DFT results

At the r2SCAN+rVV10 level, the etch step (*Si)2SiCl2 → the surface without it + SiCl2(g) (SiCl2 leaving; once the site has reacted with 1 Cl2) on Si(100)-(2×1), with one Cl on each dimer atom (1.18 nm² cell) (remark: includes the strain of a crowded layer) shows a Si-Si distance at the transition state (a bond that the reaction breaks, shorter of two) of 3.35 Å, a Si-Si distance at the transition state (a bond that the reaction breaks, longer of two) of 4.28 Å and a lower bound on the transition state's imaginary frequency of 34 cm-1.